DFT-r2SCAN predicts that ErPd3S4 (space group Pm-3n) has a temperature coefficient of resistance (TCR) at 300 K of 0.36 % per K, a resistivity ρ at T = 77 K of 17 μΩ-cm, an electrical resistivity ρ at 300 K of a 8 nm wire oriented along the most favourable of the three axes of 120 μΩ-cm, a current-weighted carrier mean free path ℓ (300 K) of 3.8 nm, a Drude relaxation time at 300 K of 7.6 fs and an electronic thermal conductivity from the Wiedemann–Franz law at 300 K of 7.5 W/(m·K).